{"compound": "stannite BeCu2SnSe4", "space_group": "I-42m", "method": "PBEsol", "enthalpy of formation [eV atom⁻¹]": -0.4}
{"compound": "MgZr2Rh", "space_group": "P4mm, tetragonal", "method": "r2SCAN", "enthalpy of formation [eV atom⁻¹]": -0.4}